DFT results

an O vacancy near the interface of amorphous Al2O3 on amorphous InGaZnO4, 0.7 Å into the amorphous InGaZnO4 from interface 2
functional: HSE06
remark: one site in one model; one charge is only metastable; the glass itself may hold the carrier; a lower structure may be missing; this method missed its lab check
(+2/0) charge transition level above the VBM of amorphous InGaZnO4: 3.01 eV

O vacancy with added N near the amorphous SiO2/amorphous InGaZnO4 interface, 0.3 Å into the a-SiO2 from interface 1
functional: r2SCAN
remark: one site in one model; one charge is only metastable; the passivant doesn't stay bonded at the defect; a nearby site is lower; a lower state of another sort isn't counted; includes a wider rearrangement of the stack; an unsure charge correction; its depth differs with its charge; the same calculation in HSE06 missed its lab check
(+4/+3) charge transition level above the VBM of amorphous InGaZnO4: -0.01 eV